DFT results

Calculations on the reaction InCp → C5H4In* + H* (by C-H scission, on the surface's metal atoms; InCp = (cyclopentadienyl)indium) on bare TiN(100) (1.16 nm² cell) with r2SCAN+rVV10 (remark: this method missed its lab check on barriers; its electronic state is in doubt) yield a reaction barrier from the adsorbed state of 1.52 eV and a transition-state energy relative to the separated reactants of 0.74 eV.
Calculations on the Si–H oxidation reaction between Si(OH)<sub>2</sub>F-H and CH3C(O)OOH in water (multistep oxidation in 1 M etchant with 3 extra explicit solvent waters) with ωB97M-V/SMD//B3LYP-D4 (remark: this method missed its lab check; probably too high, as this functional overestimates saddles with a long O-O bond) yield a free energy of the second transition state (formation of the H-O bond with cleavage of the Si-H and O-O bonds) with respect to the isolated reactants at 25 °C of 94.8 kJ mol⁻¹.
Calculations on the reaction [C2H3O2]* + WCl5 → Cl* + [C2H3O2]WCl4* at a full inhibitor layer of acetic acid (bound by AcOH + OH* → C2H3O2* + H2O; 5.4 per nm²), less one molecule per cell, on a-Al<sub>2</sub>O<sub>3</sub> slab with 7.2 surface OH per nm² (cell footprint 1.11 nm², gas pressure set to 10 Pa) with transition-state theory on optB88-vdW//r2SCAN+rVV10 (remark: not checked against measurements; from a constrained structure, not a true saddle; one patch of a glass that a learned potential made; the reference layer relaxed to a lower form; the slab has a lower form; with estimated vibrations) yield an activation energy of the reaction from the adsorbed state, from the local Arrhenius slope at 400 °C of 1.84 eV, a decadic logarithm of the rate coefficient in s⁻¹ for reaction out of the adsorbed state at 400 °C of -0.6, a log10(k_−1/s⁻¹) for the reverse step at 400 °C of 8.2 and a base-10 logarithm of the per-site forward rate in s⁻¹ at 400 °C, assuming no reverse reaction of -3.2.
With ωB97M-V//ωB97X-D3(BJ), we obtain for gas-phase dissociative attachment (e + Co(SiH<sub>3</sub>)(CO)<sub>2</sub> → CO + Co(SiH<sub>3</sub>)(CO)⁻) (remark: not checked against measurements; a ground state's spin is unsure; spin-contaminated) a thermochemical threshold at 0 K of -0.60 eV.
With r2SCAN ΔSCF on r2SCAN+rVV10 geometries, we obtain for an O atom (in C2H6GaO; bonded to H and Ga, and to Zn of the surface) of the adsorbed product of the step O-GaEt2* + H2O → O-GaEt(OH)* + C2H6 (earlier: GaEt3 binds at O-H and loses Et as C2H6) on ZnO(0001) (wurtzite, hydroxylated, 5.6 bridging OH/nm²) (surface coverage 0.92 nm⁻²) (remark: its lab check passed, but had no case like this; the slab has an unscreened polarization field; the product may have lower forms) a final-state relaxation term in BE(O 1s) − BE(substrate O 1s) of 1.19 eV.
Calculations on an N atom (bonded to C and N, and to 2 Mo of the surface) of intact adsorbed benzotriazole on bare (110)-oriented molybdenum surface (surface coverage 0.89 nm⁻²) with r2SCAN ΔSCF on r2SCAN+rVV10 geometries (remark: not checked against measurements) yield a core-level N 1s binding-energy shift (relative to N bonded to N and C in gaseous benzotriazole, after adding the adsorbate-free surface's work function) of -1.15 eV, an initial-state part of the N 1s shift (relative to N bonded to N and C in gaseous benzotriazole, after adding the adsorbate-free surface's work function) of 2.32 eV and a final-state (screening) part of the N 1s shift (relative to N bonded to N and C in gaseous benzotriazole, after adding the adsorbate-free surface's work function) of -3.47 eV.
Calculations on one Ne atom in Si<sub>3</sub>N<sub>4</sub> in non-crystalline form (at the migration bottleneck of one glass model, inside a ring with 5 Si and 5 N members, centred 1.69 Å from the nearest atom before gas insertion, tightest contact 2.07 Å from guest Ne to host N) with rev-vdW-DF2 on r2SCAN+rVV10 geometries (remark: not checked against measurements; a learned potential made the glass) yield a percolation barrier for permeation through the glass, measured from the free gas of 4.21 eV and a diffusion barrier (highest point on the lowest-barrier path through the glass, relative to the lowest-energy site) of 3.50 eV.
With r2SCAN+rVV10, we obtain for the ligand transfer F* + SiCl4 → Cl* + SiFCl3, which hands Cl to a top In atom (originally bonded to 6 F) on (01-12) InF<sub>3</sub> surface (1.17 nm² surface cell) (remark: not checked against measurements) a ΔE<sub>ads</sub> before reaction (negative if bound) of -0.47 eV, a ΔE<sub>r</sub> from isolated reactants to desorbed products of -0.86 eV, an energy of the adsorbed products relative to the separated reactants, before desorption of -1.06 eV and a desorption energy of the product molecule of 0.21 eV.
With harmonic transition-state theory on optB88-vdW//rev-vdW-DF2, we obtain for the reaction IrO(hfac)* → Ir(hfac)* + O* on Ir(211) (hfac: hexafluoroacetylacetonate) (remark: the same calculation in rev-vdW-DF2 missed its lab check on barriers) a log10(k<sub>1</sub>/s⁻¹), forward step, T = 200 °C of 4.1, a log10(k<sub>1</sub>/s⁻¹), forward step, T = 300 °C of 5.4, a log10(k<sub>1</sub>/s⁻¹), forward step, T = 400 °C of 6.4 and a log₁₀(k_−1/s⁻¹), reverse step, per site with θ = 1 for each reacting adsorbate, T = 300 °C of 1.3.
Calculations on the reaction O-H* + Ru(tmm)(CO)3 → O-Ru(CO)3(tmm·H)* (Ru(tmm)(CO)3 = tricarbonyl(trimethylenemethane)ruthenium) at a full inhibitor layer of acetylacetone (enol) (bound by Hacac + OH* → C5H7O2* + H2O; 2.8 per nm²), less one molecule per cell, on wurtzite CoO(0001) with 5.7 bridging OH per nm² (a model of native cobalt oxide) (1.40 nm² supercell) with optB88-vdW//r2SCAN+rVV10 (remark: not checked against measurements; from a constrained structure, not a true saddle; the true top may be higher; this method nearly closes the oxide's gap) yield a transition-state energy relative to the separated reactants of 0.87 eV, a reaction barrier from the adsorbed state of 1.66 eV and an inhibitor-induced shift in transition-state energy (inhibited minus uninhibited surface, each at its best site) of 0.71 eV.
Calculations on an F atom (in C4HF5; bonded to C; F-C 1.39 Å; one of 3 alike) of reacted hexafluorobutadiene (split into C4HF5 (with H from the slab, on N) and F (with no bond to the surface)) on AlN(0001) with 75% NH<sub>2</sub> and 25% NH<sub>3</sub> on the top-layer Al sites (surface coverage 1.00 nm⁻²) with r2SCAN ΔSCF on r2SCAN+rVV10 geometries (remark: its lab check passed, but had no case like this; the slab has an unscreened polarization field; the slab's own field lowers the top's lines by roughly 0.55 eV against the substrate's; other products may be lower) yield an E<sub>B</sub>(F 1s) (adsorbate-free surface E<sub>vac</sub> = 0, calibrated to one experimental line) of 690.17 eV.
With HSE06 on r2SCAN geometries, we obtain for the F-43m phase of GaAs with S-for-As substitution at 6.25% of the As positions (doping level 1.4×10²¹ cm⁻³) (without spin-orbit coupling, periodic arrangement of neutral dopant atoms, undoped bulk r2SCAN cell dimensions) (remark: this method missed its lab check) a calculated band gap change of the undoped host at the same electron concentration in a jellium background of -0.014 eV.